Calculated properties

## AgAlO2 (silver aluminium oxide) (space group Pna2_1, orthorhombic), +1% biaxial strain in the (001) plane
HSE results
computed direct gap Eg,dir: 2.651 eV
median energy of optical transitions: 9.982 eV

## C2H6Se6 (space group P21/c), -0.5% uniaxial strain along [010]
HSE06+D3 results
computed direct gap Eg,dir: 1.414 eV
elastic strain energy: 0.033 meV atom⁻¹
tension-positive uniaxial stress: -0.015 GPa

## MgY2SiO6 (space group R-3, rhombohedral)
r²SCAN+rVV10 results
computed direct gap Eg,dir: 5.850 eV

## Mg3Zn3S4Se2 (space group P3m1), +1% uniaxial strain along [1-100]
GGA-PBEsol results
computed direct gap Eg,dir: 1.883 eV

## ZnHgSe2 (space group P2_1/m, monoclinic), on the lattice of ZnHgS2
HSE results
computed direct gap Eg,dir: 1.058 eV

## Lu2AlNbO7 (space group Cm, monoclinic), +1.6% biaxial strain in the (001) plane, other dimensions held
GGA-PBEsol results
computed direct gap Eg,dir: 4.121 eV

## BaSrTi2Sn4O12 (space group I4mm), +2% biaxial strain in the (001) plane, other dimensions held
HSE results
computed direct gap Eg,dir: 3.113 eV

## Al3BNP3 (space group Cm, monoclinic)
HSE results
computed direct gap Eg,dir: 0.986 eV
median energy of optical transitions: 5.826 eV

## SrPb2SnTe3S (space group Pm, monoclinic)
DFT-LDA results
computed direct gap Eg,dir: 0.872 eV

## Bi6S2Te7 (space group C2/m), -3% biaxial strain in the (100) plane
DFT-LDA results
computed direct gap Eg,dir: 0.495 eV

## CsRb3P2Br10 (space group Pmm2, orthorhombic), at 1 GPa
DD-PBE0+SOC results
computed direct gap Eg,dir: 4.269 eV

## CaSrO4 (space group C2/m), at 12 GPa
HSE results
computed direct gap Eg,dir: 4.598 eV

## AlBN2 (space group Aem2)
r²SCAN+rVV10 results
computed direct gap Eg,dir: 3.870 eV

## Mg2CdZnS4 (space group P3m1)
GW (G0W0 from r²SCAN) results
computed direct gap Eg,dir: 3.329 eV

## GeCl3F3Si (space group C2/m, monoclinic), at 2 GPa
HSE06+D3 results
computed direct gap Eg,dir: 6.356 eV
hole effective mass mh* harmonically averaged over directions: 1.649 m_e

## SiC (carborundum) (space group P3m1, trigonal)
r²SCAN results
computed direct gap Eg,dir: 3.281 eV
measured: SiC (3C, F-43m): smallest direct gap 6.0 eV (298 K)